First-principles data

HISS run on Cl dopant at the O site of amorphous In-Zn-O with cation ratio In:Zn = 2:1, at an O site with original bond lengths of 2.11, 2.14 and 2.16 Å (In–O) and 2.39 Å (Zn–O) (remark: a learned potential made the glass; not checked against measurements; one site in one model) finished: Fermi level, counted upwards from the conduction band minimum, at which the ion takes two electrons and parts into a neutral O vacancy and a distant ion (charge +1) = 0.74 eV
r2SCAN ΔSCF on r2SCAN+rVV10 geometries run on adsorbate-free Mo(110), O atom (bonded to C and Ru) of intact adsorbed Ru(acac)3, 0.65 nm⁻² coverage (remark: not checked against measurements; partly dissociated, with a bond stretched by over 18%; at best metastable, as a reacted form is lower) finished: O 1s binding-energy shift excluding final-state relaxation, with the pre-adsorption surface work function added (reference: O bonded to 2 H in gas-phase H2O) = 1.11 eV
r2SCAN run on TaC (space group Fm-3m), free-standing 1.79 nm thick (100) film, 8 atomic layers, 300 K, current along [011] (remark: not checked against measurements) finished: ballistic electrical conductance per unit transverse length = 24.1 G₀/nm, Sharvin conductance per unit area = 1.04 ×10¹⁵ S/m², (G_bal/A)/(G_bal/A)_bulk = 0.971, conductivity ratio σ/σ_bulk assuming equal, constant relaxation times = 0.844
r2SCAN run on diffusion of the Al vacancy along the coincidence interface of Al-terminated θ-CuAl2(001) with Ta-terminated WC-type TaN(0001), matched at 3:15 surface cells, rotated by 15°, TaN strained by 0.1% and -3.7% (remark: this method missed its lab check; an idealized interface) finished: ΔE_seg (reference: same defect in bulk CuAl2, negative = segregation favored) = -0.96 eV
PBEsol ΔSCF on r2SCAN geometries run on zinc(II) selenide, defect pair of an aluminum substitutional on zinc and a lithium substitutional on zinc, charge 0, atom: Al with 4 Se at 2.37 to 2.42 Å, part of the defect (remark: such values missed their lab check, which had only other elements) finished: Al 2p XPS chemical shift vs. Al on the Zn site (q = +1) = -0.36 eV
rev-vdW-DF2//r2SCAN+rVV10 run on otherwise H-covered Ge(001) with a (2×1) reconstruction, reaction Si2H6(g) → SiH3* + SiH3* (dissociative adsorption; SiH3 goes to the Ge atom and SiH3 to the Ga atom) at the two atoms of one dimer (bare Ge and bare Ga), periodic surface cell, 2.56 nm² (remark: not checked against measurements) finished: E_ads before reaction (negative = bound) = -0.36 eV, ΔE_rxn from the separated reactants to the product = -1.17 eV
r2SCAN run on corundum (aluminium oxide), defect pair of a vacant oxygen site and a vacant oxygen site, μ_tot(q = 0) = 0 μB, μ_tot(q = -1) = 1 μB (remark: such energies were too low in their lab check) finished: vertical defect-to-conduction-band transition energy, initial charge -1 = 2.09 eV, Eem^vert (h⁺ capture, initial q = -1) = 5.06 eV
rev-vdW-DF2 run on CH2CNH adsorbate on Pt(111) (remark: this method missed its lab check on binding energies) finished: Gibbs adsorption energy within the harmonic approximation at 200 °C and 10 Pa = -0.57 eV, Gibbs adsorption energy within the harmonic approximation at 300 °C and 10 Pa = -0.28 eV, Gibbs adsorption energy within the harmonic approximation at 400 °C and 10 Pa = 0.00 eV
r2SCAN+rVV10 run on a single Mo adatom at a B step (with a triangular microfacet) of Co(0001) (remark: this method missed its lab check on barriers) finished: migration barrier on the upper terrace, by hopping = 0.238 eV, activation energy for adatom hopping along the foot of the step = 0.204 eV, energy barrier for an adatom at the upper step edge to hop down to the lower terrace = 0.547 eV, ES barrier for descent by hopping, E_saddle(step) − E_saddle(terrace) = 0.444 eV, Ea for step descent by exchange (initial state at the upper step edge) = 0.097 eV, Schwoebel barrier for exchange at the step edge (descent saddle less terrace saddle) = -0.006 eV
PBEsol run on aluminum (space group Fm-3m), randomly distributed substitutional In on Al sites, 25.0 defects per 100 lattice sites (remark: a cell changed shape, which a film might not allow) finished: typical nearest-neighbour In–In separation = 3.03 Å, typical shortest In–Al distance for each In atom = 2.93 Å, typical nearest-neighbour Al–Al separation = 2.80 Å
transition-state theory on r2SCAN+rVV10 run on isolated W adatom on W(110) with in-surface Ag at a concentration of 1/4 ML (remark: not checked against measurements; the added element's arrangement is assumed; the prefactor is assumed, and may be tenfold off) finished: adatom-surface atom exchange rate per path at 25 °C = 6e-20 s⁻¹, adatom-surface atom exchange rate per path at 100 °C = 2e-13 s⁻¹, adatom-surface atom exchange rate per path at 250 °C = 6.2e-06 s⁻¹, adatom-surface atom exchange rate per path at 400 °C = 0.093 s⁻¹
RPBE run on diffusion of the pair of substitutional Si and a vacancy on Ta sites along the (10-13) twin boundary in WC-type TaN (remark: not checked against measurements; not relaxed in its magnetic state) finished: ΔE_seg (reference: same defect in bulk TaN, negative = segregation favored) = -2.99 eV
r2SCAN+rVV10 run on (110)-oriented IrO2 with a clean surface, etch step *OH + *OH → *O + H2O(g) (H2O forming from OH and a neighbouring OH; once the site has reacted with 2 HCl), 1.20 nm^2 surface supercell (remark: not checked against measurements; other bonds change too; the initial surface may have a lower form) finished: energy change of the step to separated products, at the best site found = 2.65 eV
r2SCAN run on In-Ga-O in the amorphous phase (In:Ga at. ratio 2:1), O atom (neighbours Ga at 1.92 Å (which has 6 O), In at 2.19 Å (5 O), In at 2.22 Å (6 O), In at 2.27 Å (6 O); 3.49 Å from the defect) at an O vacancy holding one H (charge +1; as H on metal; the missing O was bonded to 2 In and 2 Ga; nearest metals In at 1.9 Å, Ga at 2.0 Å, In at 2.1 Å, Ga at 2.9 Å and Ga at 3.6 Å) (remark: not checked against measurements; a learned potential made the glass; includes a lasting rearrangement of the glass; without the cell's charged background, about 0.2 eV higher per unit of positive charge; with the core hole its sign may differ) finished: O 1s binding energy shift without final-state effects, relative to the O average in the defect-free film = -0.34 eV, initial-state O 1s core-level shift (CLS) from the same atom's binding energy in the pristine structure = -0.49 eV
rev-vdW-DF2 run on the reaction CoCp(CO)2* → Co(cyclo[CCHCHCHCH])(CO)2* + H* on Co/Si-terminated CoSi(100) precovered with 15.4 H per nm², 1.56 nm² cell (remark: this method missed its lab check on clean surfaces' barriers; the barrier may be too high, as the path starts above the reactants' lowest state) finished: activation energy (Ea) relative to the adsorbed reactant state = 0.62 eV, transition-state energy relative to the gas-phase reactant = -0.83 eV, transition-state energy relative to that on the clean surface, both referenced to the gas phase = 1.27 eV
HSE06 run on stibnite antimony(III) sulfide, potassium substitutional on antimony, 4c Wyckoff site, 6 S neighbors, mean distance 2.84 Å finished: trap level Et − Ev (0/2-) = 0.57 eV, trap depth Ec − Et (0/2-) = 1.27 eV
ωB97X-D3(BJ) run on gas-phase Cu(acac)2 + Cl -> Cu(CH3C(O)CHC(CH2)O)(acac) + HCl, acac: acetylacetonate finished: reaction entropy ΔSr (298 K, 1 bar) = 27.5 J/(mol K), ΔZPVE from reactants to products = -16.9 kJ mol⁻¹
harmonic transition-state theory on rev-vdW-DF2 run on reaction Ti(CH3)(NH2)Cp2* → Ti(NH2)Cp2* + CH3* on N/Ti-terminated TiN(100) (remark: this method missed its lab check on barriers; only an estimate, as no saddle converged) finished: log10 k_fwd (s⁻¹) at 200 °C = 8.7, log10 k_fwd (s⁻¹) at 300 °C = 9.4, log10 k_fwd (s⁻¹) at 400 °C = 9.9, 300 °C reverse rate constant per site at unit coverages, log10(k/s⁻¹) = 3.3
LAK ΔSCF on r2SCAN geometries run on amorphous In-Ga-Zn oxide (In:Ga:Zn = 5:1:6), Zn atom (with a share of the trapped electrons; neighbours O at 1.93, 2.01 and 2.09 Å; nearest metal In at 2.62 Å; 4.12 Å from the defect) at interstitial H (charge -1; as a hydroxyl; nearest metals Ga at 2.4 Å, In at 2.5 Å, Ga at 2.5 Å, Zn at 2.6 Å and Zn at 2.6 Å) (remark: not checked against measurements; a learned potential made the glass; it may ionize in a larger cell; metals trap two of the electrons, and in HSE06 such forms are almost never as stable as charge +1; includes a lasting rearrangement of the glass; without the cell's charged background, about 0.2 eV higher per unit of positive charge) finished: Zn 2p core-level shift (CLS) from the mean Zn binding energy in the pristine film = -0.35 eV
r2SCAN-D4/SMD//B3LYP-D4 with 12 explicit outer waters run on the aqueous equilibrium [Ge(C6H4O2)(OH)4]²⁻ + C6H6O2 ⇌ [Ge(C6H4O2)2(OH)2]²⁻ + 2 H2O, ligand, in any protonation state: catecholate (remark: not checked against measurements, and ωB97M-V/SMD's mean absolute error on binding constants is 2.5 log units) finished: log K at 25 °C = 6.9
r2SCAN run on titanium disilicide (space group Fddd), free-standing (010) nanofilm (thickness 3.09 nm), a < b < c, 45 atomic layers, both surfaces Si-terminated and cut 0.72 Å above the next Ti layer, T = 300 K, transport along [100], projected onto atomic spheres finished: proportion of the total ballistic conductance G_bal in atomic plane 25 from the top (a plane of silicon) = 0.5 %, proportion of the total ballistic conductance G_bal in atomic plane 26 from the top (a plane of titanium) = 5.1 %, proportion of the total ballistic conductance G_bal in atomic plane 27 from the top (a plane of silicon) = 0.6 %, proportion of the total ballistic conductance G_bal in atomic plane 28 from the top (a plane of silicon) = 0.6 %, proportion of the total ballistic conductance G_bal in atomic plane 29 from the top (a plane of titanium) = 5.1 %, proportion of the total ballistic conductance G_bal in atomic plane 30 from the top (a plane of silicon) = 0.5 %
RPBE on rescaled rev-vdW-DF2 geometries run on inward diffusion of C at the Ni-terminated δ-Ni2Si(100) surface, b<a<c axes, C at 1.9 atoms per nm², from the minimum-energy site in the 0–2.15 Å depth range to the minimum-energy site in the 2.15–4.3 Å depth range (remark: not checked against measurements; the saddle leads to a state with a displaced host atom) finished: overall activation energy (no ZPE) = 1.31 eV
DD-RSH-CAM run on cubic cerium(IV) oxide, manganese substitutional on cerium (remark: less sure for a partly filled d or f shell; r2SCAN misplaces the host's 4f levels; this method missed its lab check) finished: trap level Et − Ev (2+/0) = 1.19 eV, trap depth Ec − Et (2+/0) = 3.95 eV, trap level Et − Ev (0/1-) = 1.21 eV, trap depth Ec − Et (0/1-) = 3.92 eV
r2SCAN+rVV10 run on BiSbTe3 (space group P2/m), tin substitutional on tellurium, ordered alloy, 2n site with mixed 1 Sb / 2 Bi coordination, mean neighbour distance 3.04 Å finished: number of singly occupied orbitals in the -1 charge state = 1, number of singly occupied orbitals in the -2 charge state = 0.0
HSE06 ΔSCF run on SiO2 on 4H-SiC(11-20), O atom (bonded to 2 Si at 1.56 to 1.65 Å with an angle of 172°; 4.4 Å from the defect's centre; 4.6 Å into the amorphous SiO2 from the interface) at an O vacancy (charge -2; 2.0 Å into the amorphous SiO2 from the interface) in a stack (remark: atoms' shifts narrowly missed their lab check; one small model of the interface; its carriers may lie in a trap of the stack's own; the defect has rebonded away from its first site; not converged with the cell's size) finished: EB(O 1s, with defect) − EB(O 1s, same atom without defect) = -1.98 eV
RPBE//r2SCAN+rVV10 run on single-layer WS2 sheet, etch step O3(g) → O (on 1 S) + O2 (near the surface, with no covalent bond to it) (O3 breaking its O-O bond), 1.39 nm^2 surface supercell (remark: not checked against measurements) finished: E_ads before reaction (negative = bound) = 0.10 eV
HSE06 at r2SCAN's lattice run on ZrSiO4 (space group I41/amd), vacancy of O next to interstitial H, charge -3, C1 symmetry, local vibrational mode: the 3rd highest of 3, in a phonon gap (remark: its lab check passed, but had no case like this; may lie within the host's longitudinal optical band) finished: harmonic vibrational frequency = 684 1/cm
rev-vdW-DF2 with HSE06 band edges run on ordered In0.25Al0.75P (space group P-43m), strontium substitutional on indium, atomically ordered alloy, each species in equilibrium with its pure elemental phase (remark: not checked against measurements) finished: formation energy with the Fermi level at midgap = 0.74 eV, stable charge state q at midgap EF = -1 e
r2SCAN run on amorphous oxide with a metal composition of In:Ga:Zn = 1:1:4, O atom (neighbours Zn at 1.97 Å (which has 4 O), Zn at 2.00 Å (4 O), Zn at 2.05 Å (4 O), Zn at 2.16 Å (3 O); 2.59 Å from the defect) at an O vacancy with one H 2.1 Å away (charge -1; as H on metal; the missing O was bonded to 1 Ga and 2 Zn; the metals nearest to the vacant site are Ga at 1.5 Å, Zn at 1.6 Å, Zn at 1.9 Å, Ga at 3.3 Å and Zn at 3.4 Å) (remark: such values missed their lab check; a learned potential made the glass; it may ionize in a larger cell; metals trap two of the electrons, and in HSE06 such forms are almost never as stable as charge +1) finished: ¹⁷O C_Q = 3.29 MHz, quadrupole asymmetry parameter η = 0.81
LAK on r2SCAN geometries run on rutile GeO2 (P42/mnm) containing 1.5×10²¹ cm⁻³ substitutional W on Ge sites (4.17% site fraction), periodic array of neutral dopants, undoped r2SCAN lattice, site symmetry mmm, no SOC (remark: not checked against measurements; another form is close in energy, and other methods may prefer it) finished: average energy of the spin-majority W d-derived level within the conduction band, referenced to the valence-band maximum = 3.93 eV, bottom of the W d level in the majority-spin channel of the conduction band, relative to the valence band maximum = 3.91 eV, top of the tungsten d level, majority spin, in the conduction band, above the valence band edge = 3.95 eV, electron filling of the spin-majority W d-derived level in the conduction band = 0.0 %, W weight of the majority-spin W d level in the conduction band = 78 %
harmonic transition-state theory on optB88-vdW//rev-vdW-DF2 run on Cl transfer from adsorbed Al(N(CH3)2)2Cl to the Al-terminated NiAl(100) surface to leave adsorbed Al(N(CH3)2)2 (remark: the same calculation in rev-vdW-DF2 missed its lab check on barriers) finished: log10 k_fwd (s⁻¹) at 200 °C = 6.6, log10 k_fwd (s⁻¹) at 300 °C = 8.0, log10 k_fwd (s⁻¹) at 400 °C = 9.0, 300 °C reverse rate constant per site at unit coverages, log10(k/s⁻¹) = 9.9, log10 of the reaction probability per incident gas molecule at 300 °C = 0.0
r2SCAN molecular dynamics run on unsupported ML h-BN, one impact of a neutral 50 eV Ar atom, incident at 75° from the normal, on a line that passes 1.94 Å from N at the top and 1.56 Å from B at the top, slab at 0 K, depths below the host's highest atom, negative above it (remark: one trajectory, not a mean) finished: total kinetic energy of the slab atoms after 25.9 fs = 0.02 eV, total kinetic energy of the slab atoms after 30.1 fs = 0.04 eV, total kinetic energy of the slab atoms after 51.5 fs = 1.41 eV, total kinetic energy of the slab atoms after 69.1 fs = 2.74 eV, total kinetic energy of the slab atoms after 95.5 fs = 2.47 eV, total kinetic energy of the slab atoms after 117.4 fs = 2.17 eV